Simulation summary

crystal  space group  method  calculated least direct gap by G0W0 with spin-orbit coupling [eV]  calculated excess of the least direct gap over the band gap by G0W0 with spin-orbit coupling [eV]
Rb2SiF6  Fm-3m  G0W0@r2SCAN (with r2SCAN's spin-orbit coupling added)  12.66  0.00
HgAl2O4  Fd-3m, No. 227  G0W0@r2SCAN (with r2SCAN's spin-orbit coupling added)  3.58  0.00
SbSeBr  P3m1, No. 156  G0W0@r2SCAN (with r2SCAN's spin-orbit coupling added)  1.36  0.03
Tl2SbF5  P4mm, No. 99  G0W0@r2SCAN (with r2SCAN's spin-orbit coupling added)  6.49  0.38
cubic Li3Bi  Fm-3m, No. 225  G0W0@r2SCAN (with r2SCAN's spin-orbit coupling added)  1.47  0.81
Li2CdGeO4  I-42m  G0W0@r2SCAN (with r2SCAN's spin-orbit coupling added)  4.91  0.19
B1 BaTe  -  G0W0@r2SCAN (with r2SCAN's spin-orbit coupling added)  3.16  0.40
Tl3ReO5  I4mm  G0W0@r2SCAN (with r2SCAN's spin-orbit coupling added)  3.44  0.35
ZnBe2I4Br2  I-42d, No. 122  G0W0@r2SCAN (with r2SCAN's spin-orbit coupling added)  5.46  0.00
BaPbS2  R-3m, No. 166  G0W0@r2SCAN (with r2SCAN's spin-orbit coupling added)  2.43  0.00
anti-K2NiF4-type Ba4As2O  -  G0W0@r2SCAN (with r2SCAN's spin-orbit coupling added)  1.55  0.00
thortveitite-type Ca2As2O7  C2/m  G0W0@r2SCAN (with r2SCAN's spin-orbit coupling added)  6.99  0.00